Calculated properties

Crystal & Case & Method & Remark & Result \\
\hline
gas-phase ligand exchange Ir(hfac)(CO)2 + SiH3N(CH3)2 → Ir(N(CH3)2)(CO)2 + SiH3OC(CF3)(CHC(CF3)(O)) & hfac: hexafluoroacetylacetonate & PW6B95-D3(BJ)//ωB97X-D3(BJ) & not checked against measurements & ΔH$_{rxn}$ at 298 K 117.8 kJ mol⁻¹ \\
gas-phase abstraction Co(acac)2 + CH$_{3}$ → Co(CH$_{3}$C(O)CHC(CH$_{2}$)O)(acac) + CH$_{4}$ & acac: acetylacetonate & ωB97M-V//ωB97X-D3(BJ) & this method missed its lab check on transition metals' reaction enthalpies & ΔH$_{rxn}$ at 298 K -44.7 kJ mol⁻¹; reaction Gibbs energy Δ$_{r}$G at 100 °C and 1 bar -42.9 kJ mol⁻¹; reaction Gibbs energy Δ$_{r}$G at 200 °C and 1 bar -42.5 kJ mol⁻¹; reaction Gibbs energy Δ$_{r}$G at 300 °C and 1 bar -42.1 kJ mol⁻¹; reaction Gibbs energy Δ$_{r}$G at 400 °C and 1 bar -41.6 kJ mol⁻¹ \\
bimolecular gas-phase addition step HCOOH + MoO$_{2}$Cl$_{2}$ → MoO(HCOO)(OH)Cl$_{2}$ & - & CCSD(T)//ωB97X-D3(BJ) & not checked against measurements & ΔH$_{rxn}$ at 298 K 13.4 kJ mol⁻¹ \\
gas-phase abstraction Pt(CH3)3Cp + F → Pt(CH2)(CH3)2Cp + HF & - & ωB97M-V//ωB97X-D3(BJ) & this method missed its lab check on transition metals' reaction enthalpies & ΔH$_{rxn}$ at 298 K -142.8 kJ mol⁻¹; reaction Gibbs energy Δ$_{r}$G at 100 °C and 1 bar -151.4 kJ mol⁻¹; reaction Gibbs energy Δ$_{r}$G at 200 °C and 1 bar -154.2 kJ mol⁻¹; reaction Gibbs energy Δ$_{r}$G at 300 °C and 1 bar -157.2 kJ mol⁻¹; reaction Gibbs energy Δ$_{r}$G at 400 °C and 1 bar -160.3 kJ mol⁻¹ \\